We ran r²SCAN on In2Te in R-3m (at 4 GPa) (remark: without LO-TO splitting) and found that its maximum zone-center phonon frequency (no LO-TO splitting) is 144 1/cm.
When Zr3GeO8 in I-42m (+0.75% shear strain between [001] and [110]) is calculated with GGA-PBEsol (remark: without LO-TO splitting), the maximum zone-center phonon frequency (no LO-TO splitting) is 736 1/cm.
When PbZnSeTe in P3m1 is calculated with GGA-PBEsol (remark: without LO-TO splitting), the maximum zone-center phonon frequency (no LO-TO splitting) is 196 1/cm.
When Y2CuZnBi2O2 in P-4m2 is calculated with HSE (remark: without LO-TO splitting), the maximum zone-center phonon frequency (no LO-TO splitting) is 493 1/cm.
When Ga2NP in R3m is calculated with SevenNet-0 (machine-learned potential) (remark: without LO-TO splitting), the maximum zone-center phonon frequency (no LO-TO splitting) is 485 1/cm.
When VMnAl in I4mm is calculated with LDA (remark: without LO-TO splitting), the maximum zone-center phonon frequency (no LO-TO splitting) is 426 1/cm.
We ran PET-OMAD-S (machine-learned potential) on CdHg2Zn2Se5 in R3m (remark: without LO-TO splitting) and found that its maximum zone-center phonon frequency (no LO-TO splitting) is 222 1/cm.
We ran r²SCAN on CsYSeTe in R3m (on the lattice of CsAcSeTe) (remark: without LO-TO splitting) and found that its maximum zone-center phonon frequency (no LO-TO splitting) is 156 1/cm.
We ran GGA-PBEsol on Cu2CdSnSe2Te2 in Fmm2 (remark: without LO-TO splitting) and found that its maximum zone-center phonon frequency (no LO-TO splitting) is 204 1/cm.
We ran MACE-MPA-0 (machine-learned potential) on Li3AlGa2O6 in P-31m (remark: without LO-TO splitting) and found that its maximum zone-center phonon frequency (no LO-TO splitting) is 630 1/cm.
When Mn3HgS3Te in Pmm2 is calculated with GGA-PBEsol (remark: not the ground state; without LO-TO splitting), the maximum zone-center phonon frequency (no LO-TO splitting) is 306 1/cm.
When MoPAs in Cmc21 is calculated with PET-MAD-S 1.6 (machine-learned potential) (remark: without LO-TO splitting), the maximum zone-center phonon frequency (no LO-TO splitting) is 382 1/cm.
When KRhTe2 in P-3m1 is calculated with r2SCAN+D3(BJ)-ATM (remark: without LO-TO splitting), the maximum zone-center phonon frequency (no LO-TO splitting) is 201 1/cm.
When La3InS in Pm-3m is calculated with HSE (remark: without LO-TO splitting), the maximum zone-center phonon frequency (no LO-TO splitting) is 359 1/cm.
When NbVMo2Se8 in Pmm2 is calculated with rVV10 (remark: without LO-TO splitting), the maximum zone-center phonon frequency (no LO-TO splitting) is 312 1/cm.
When MgSiPAs in I2_12_12_1 is calculated with BEEF-vdW (remark: without LO-TO splitting), the maximum zone-center phonon frequency (no LO-TO splitting) is 444 1/cm.